DFT results

[PBEsol] NbSeSCl2, atomically thin sheet: E_vac − E_VBM = 5.22 eV
[PBE] Mg2SiSe6S, atomically thin sheet, biaxially strained in plane by -1.5% (remark: doubtful: the cells may differ in a second way, such as a distortion that only some of them made, so their differences needn't come from the stated change): E_vac − E_VBM = 5.93 eV
[PBE] CdSe, atomically thin sheet (remark: doubtful): E_vac − E_VBM = 6.01 eV
[LDA] GeAsSe, atomically thin sheet, biaxially strained in plane by +3%: E_vac − E_VBM = 5.87 eV
[PBE+D3(BJ)] GaS, sheet, +1% uniaxial strain in its plane, at right angles to a shortest lattice vector: E_vac − E_VBM = 6.23 eV
[HSE06@PBE] WMoTe4, atomically thin sheet: E_vac − E_VBM = 4.86 eV
[PBEsol] PbCl2, atomically thin sheet, fixed PbBr2 cell: E_vac − E_VBM = 7.20 eV
[HSE06] PbBi2Te4, sheet: E_vac − E_VBM = 5.78 eV
[PBE+D3(BJ)] CdHgBr4, atomically thin sheet, uniaxially strained in-plane by +0.8%, normal to a shortest lattice vector: E_vac − E_VBM = 7.06 eV
[PBE+rVV10L] Bi2Te2Se, atomically thin sheet, biaxially strained in plane by +1.5%: E_vac − E_VBM = 5.57 eV
[PBE] BiSbSeTe2, atomically thin sheet: E_vac − E_VBM = 5.10 eV
[rev-vdW-DF2] Bi3SbTe6, atomically thin sheet, uniaxial strain of +0.5% parallel to the shortest primitive vector (remark: doubtful): E_vac − E_VBM = 5.42 eV
[PBEsol] Mg2Br3Cl, atomically thin sheet: E_vac − E_VBM = 6.65 eV
[PBE] WSSe, atomically thin sheet, biaxially strained in plane by +0.75% (remark: doubtful): E_vac − E_VBM = 5.79 eV
[r2SCAN] In2TeSe, atomically thin sheet, uniaxially strained in-plane by -2%, normal to a shortest lattice vector (remark: doubtful): E_vac − E_VBM = 5.49 eV
[HSE03] PbO, atomically thin sheet, uniaxially strained in-plane by +1.2%, normal to a shortest lattice vector: E_vac − E_VBM = 5.30 eV